Computed values

[r2SCAN+U] Si₄O₇ (No. 148): calculated minimum vertical gap between the valence and conduction bands = 6.13 eV
[r²SCAN] Mn₆AlGe (No. 123): highest magnetic moment on any atom = 3.64 Bohr magnetons, volume magnetization μ0M = 0.35 T, absolute DOS spin polarization at EF = 71 %, energy of the lowest non-ferromagnetic order relative to the ferromagnetic state = -156 meV per magnetic atom